{"compound": "gas-phase reaction AgCl(N2) → AgCl + N2", "method": "a collision-limit estimate on PBE0-D3(BJ)", "remark": "not checked against measurements", "log10 of an upper bound on the high-pressure rate constant in s⁻¹ (200 °C)": 11.0, "log10 of an upper bound on the high-pressure rate constant in s⁻¹ (300 °C)": 12.0, "log10 of an upper bound on the high-pressure rate constant in s⁻¹ (400 °C)": 12.7}
{"compound": "the gas-phase reaction [Sc(OtBu)3]2 → 2 Sc(OtBu)3", "method": "a collision-limit estimate on ωB97M(2)//PBE0-D3(BJ)", "remark": "not checked against measurements", "log10 of an upper bound on the high-pressure rate constant in s⁻¹ (200 °C)": -9.4, "log10 of an upper bound on the high-pressure rate constant in s⁻¹ (300 °C)": -3.5, "log10 of an upper bound on the high-pressure rate constant in s⁻¹ (400 °C)": 0.6}
{"compound": "gas-phase reaction Si(NMe2)3(NEt2) → Si(NMe2)3 + NEt2", "method": "a collision-limit estimate on CCSD(T)//PBE0-D3(BJ)", "remark": "not checked against measurements", "log10 of an upper bound on the high-pressure rate constant in s⁻¹ (200 °C)": -24.1, "log10 of an upper bound on the high-pressure rate constant in s⁻¹ (300 °C)": -16.2, "log10 of an upper bound on the high-pressure rate constant in s⁻¹ (400 °C)": -10.6}
{"compound": "the gas-phase reaction AlMe3(NHMe2) → AlMe3 + HNMe2", "method": "a collision-limit estimate on PBE0-D3(BJ)", "remark": "not checked against measurements", "log10 of an upper bound on the high-pressure rate constant in s⁻¹ (200 °C)": 6.1, "log10 of an upper bound on the high-pressure rate constant in s⁻¹ (300 °C)": 8.2, "log10 of an upper bound on the high-pressure rate constant in s⁻¹ (400 °C)": 9.7}
{"compound": "gas-phase reaction ScI → Sc + I", "method": "a collision-limit estimate on ωB97M-V//PBE0-D3(BJ)", "remark": "not checked against measurements; spin-contaminated; a ground state's spin is unsure", "log10 of an upper bound on the high-pressure rate constant in s⁻¹ (200 °C)": -15.5, "log10 of an upper bound on the high-pressure rate constant in s⁻¹ (300 °C)": -10.2, "log10 of an upper bound on the high-pressure rate constant in s⁻¹ (400 °C)": -6.4}
{"compound": "the gas-phase reaction ZrEt4 → ZrEt3 + Et", "method": "a collision-limit estimate on ωB97M-V//PBE0-D3(BJ)", "remark": "not checked against measurements", "log10 of an upper bound on the high-pressure rate constant in s⁻¹ (200 °C)": -12.6, "log10 of an upper bound on the high-pressure rate constant in s⁻¹ (300 °C)": -7.0, "log10 of an upper bound on the high-pressure rate constant in s⁻¹ (400 °C)": -3.1}
{"compound": "the gas-phase reaction Sn(dmae)2 → Sn(dmae) + dmae", "system": "dmae: 2-dimethylaminoethoxo", "method": "a collision-limit estimate on ωB97M-V//PBE0-D3(BJ)", "remark": "not checked against measurements", "log10 of an upper bound on the high-pressure rate constant in s⁻¹ (200 °C)": -22.0, "log10 of an upper bound on the high-pressure rate constant in s⁻¹ (300 °C)": -14.4, "log10 of an upper bound on the high-pressure rate constant in s⁻¹ (400 °C)": -9.1}
{"compound": "gas-phase reaction AlF(OH)2 → AlF(OH) + OH", "method": "a collision-limit estimate on r2SCAN-D4//PBE0-D3(BJ)", "remark": "not checked against measurements", "log10 of an upper bound on the high-pressure rate constant in s⁻¹ (200 °C)": -38.6, "log10 of an upper bound on the high-pressure rate constant in s⁻¹ (300 °C)": -28.8, "log10 of an upper bound on the high-pressure rate constant in s⁻¹ (400 °C)": -21.8}
{"compound": "the gas-phase reaction Ni(iPr-fmd)2 → Ni(iPr-fmd) + iPr-fmd", "system": "iPr-fmd: N,N'-diisopropylformamidinato", "method": "a collision-limit estimate on PBE0-D3(BJ)", "remark": "not checked against measurements; a ground state's spin is unsure", "log10 of an upper bound on the high-pressure rate constant in s⁻¹ (200 °C)": -14.3, "log10 of an upper bound on the high-pressure rate constant in s⁻¹ (300 °C)": -7.9, "log10 of an upper bound on the high-pressure rate constant in s⁻¹ (400 °C)": -3.5}
{"compound": "the gas-phase reaction SiH3(SiMe3) → SiH3 + SiMe3", "method": "a collision-limit estimate on PBE0-D3(BJ)", "remark": "not checked against measurements", "log10 of an upper bound on the high-pressure rate constant in s⁻¹ (200 °C)": -16.5, "log10 of an upper bound on the high-pressure rate constant in s⁻¹ (300 °C)": -10.4, "log10 of an upper bound on the high-pressure rate constant in s⁻¹ (400 °C)": -6.2}
{"compound": "the gas-phase reaction Rh(MeCp)(CO)2 → Rh(MeCp)(CO) + CO", "method": "a collision-limit estimate on PBE0-D3(BJ)", "remark": "not checked against measurements; a ground state's spin is unsure", "log10 of an upper bound on the high-pressure rate constant in s⁻¹ (200 °C)": -8.0, "log10 of an upper bound on the high-pressure rate constant in s⁻¹ (300 °C)": -3.5, "log10 of an upper bound on the high-pressure rate constant in s⁻¹ (400 °C)": -0.3}
{"compound": "gas-phase reaction AsH2(tBu) → AsH2 + tBu", "method": "a collision-limit estimate on ωB97M(2)//PBE0-D3(BJ)", "remark": "not checked against measurements", "log10 of an upper bound on the high-pressure rate constant in s⁻¹ (200 °C)": -8.0, "log10 of an upper bound on the high-pressure rate constant in s⁻¹ (300 °C)": -3.3, "log10 of an upper bound on the high-pressure rate constant in s⁻¹ (400 °C)": 0.0}
{"compound": "gas-phase reaction BI → B + I", "method": "a collision-limit estimate on PBE0-D3(BJ)", "remark": "not checked against measurements", "log10 of an upper bound on the high-pressure rate constant in s⁻¹ (200 °C)": -21.5, "log10 of an upper bound on the high-pressure rate constant in s⁻¹ (300 °C)": -15.1, "log10 of an upper bound on the high-pressure rate constant in s⁻¹ (400 °C)": -10.6}
{"compound": "the gas-phase reaction [In(vinyl)3]2 → 2 In(vinyl)3", "method": "a collision-limit estimate on CCSD(T)//PBE0-D3(BJ)", "remark": "not checked against measurements", "log10 of an upper bound on the high-pressure rate constant in s⁻¹ (200 °C)": 10.0, "log10 of an upper bound on the high-pressure rate constant in s⁻¹ (300 °C)": 11.6, "log10 of an upper bound on the high-pressure rate constant in s⁻¹ (400 °C)": 12.6}
{"compound": "gas-phase reaction MoF5(NHtBu) → MoF5 + NHtBu", "method": "a collision-limit estimate on ωB97M-V//PBE0-D3(BJ)", "remark": "not checked against measurements; unsure, as CCSD(T) disagrees", "log10 of an upper bound on the high-pressure rate constant in s⁻¹ (200 °C)": -0.5, "log10 of an upper bound on the high-pressure rate constant in s⁻¹ (300 °C)": 3.2, "log10 of an upper bound on the high-pressure rate constant in s⁻¹ (400 °C)": 5.8}
{"compound": "gas-phase reaction GeH3(OiPr) → GeH3 + OiPr", "method": "a collision-limit estimate on ωB97M-V//PBE0-D3(BJ)", "remark": "not checked against measurements", "log10 of an upper bound on the high-pressure rate constant in s⁻¹ (200 °C)": -21.5, "log10 of an upper bound on the high-pressure rate constant in s⁻¹ (300 °C)": -14.5, "log10 of an upper bound on the high-pressure rate constant in s⁻¹ (400 °C)": -9.6}
{"compound": "gas-phase reaction ZrCpCl3 → ZrCpCl2 + Cl", "method": "a collision-limit estimate on r2SCAN-D4//PBE0-D3(BJ)", "remark": "not checked against measurements", "log10 of an upper bound on the high-pressure rate constant in s⁻¹ (200 °C)": -32.9, "log10 of an upper bound on the high-pressure rate constant in s⁻¹ (300 °C)": -24.1, "log10 of an upper bound on the high-pressure rate constant in s⁻¹ (400 °C)": -17.9}
{"compound": "the gas-phase reaction AsF2 → AsF + F", "method": "a collision-limit estimate on ωB97M(2)//PBE0-D3(BJ)", "remark": "not checked against measurements", "log10 of an upper bound on the high-pressure rate constant in s⁻¹ (200 °C)": -32.9, "log10 of an upper bound on the high-pressure rate constant in s⁻¹ (300 °C)": -24.3, "log10 of an upper bound on the high-pressure rate constant in s⁻¹ (400 °C)": -18.3}
{"compound": "gas-phase reaction [NiCl2]2 → 2 NiCl2", "method": "a collision-limit estimate on ωB97M(2)//PBE0-D3(BJ)", "remark": "not checked against measurements; a ground state's spin is unsure", "log10 of an upper bound on the high-pressure rate constant in s⁻¹ (200 °C)": 2.7, "log10 of an upper bound on the high-pressure rate constant in s⁻¹ (300 °C)": 5.2, "log10 of an upper bound on the high-pressure rate constant in s⁻¹ (400 °C)": 7.0}
{"compound": "gas-phase reaction Pd(MeCp)(allyl) → Pd(MeCp) + allyl", "method": "a collision-limit estimate on ωB97M-V//PBE0-D3(BJ)", "remark": "not checked against measurements; unsure, as CCSD(T) disagrees", "log10 of an upper bound on the high-pressure rate constant in s⁻¹ (200 °C)": -10.3, "log10 of an upper bound on the high-pressure rate constant in s⁻¹ (300 °C)": -4.9, "log10 of an upper bound on the high-pressure rate constant in s⁻¹ (400 °C)": -1.2}
{"compound": "gas-phase reaction InH2(NCO) → InH2 + NCO", "method": "a collision-limit estimate on ωB97M(2)//PBE0-D3(BJ)", "remark": "not checked against measurements", "log10 of an upper bound on the high-pressure rate constant in s⁻¹ (200 °C)": -26.9, "log10 of an upper bound on the high-pressure rate constant in s⁻¹ (300 °C)": -19.1, "log10 of an upper bound on the high-pressure rate constant in s⁻¹ (400 °C)": -13.7}
{"compound": "gas-phase reaction SnMe3(iPr-amd) → SnMe3 + iPr-amd", "system": "iPr-amd: N,N'-diisopropylacetamidinato", "method": "a collision-limit estimate on PBE0-D3(BJ)", "remark": "not checked against measurements", "log10 of an upper bound on the high-pressure rate constant in s⁻¹ (200 °C)": -11.6, "log10 of an upper bound on the high-pressure rate constant in s⁻¹ (300 °C)": -6.0, "log10 of an upper bound on the high-pressure rate constant in s⁻¹ (400 °C)": -2.0}
{"compound": "gas-phase reaction GaBr3(AsH3) → GaBr3 + AsH3", "method": "a collision-limit estimate on CCSD(T)//PBE0-D3(BJ)", "remark": "not checked against measurements; at the collision or kT/h limit", "log10 of an upper bound on the high-pressure rate constant in s⁻¹ (400 °C)": 13.1}
{"compound": "the gas-phase reaction Fe(CO)4(NMe3) → Fe(CO)4 + NMe3", "method": "a collision-limit estimate on CCSD(T)//PBE0-D3(BJ)", "remark": "not checked against measurements; a ground state's spin is unsure; a large T1 diagnostic", "log10 of an upper bound on the high-pressure rate constant in s⁻¹ (200 °C)": 3.7, "log10 of an upper bound on the high-pressure rate constant in s⁻¹ (300 °C)": 6.6, "log10 of an upper bound on the high-pressure rate constant in s⁻¹ (400 °C)": 8.7}